Computed values

Re₂C (No. 194); r²SCAN; cohesive energy 7.65 eV/atom
chalcopyrite CdGeAs₂ (No. 122); PBE; lattice constant a 6.050 Å; unit cell dimension c 11.480 Å; vs experiment: a = 5.943, c = 11.217 Å (tetragonal)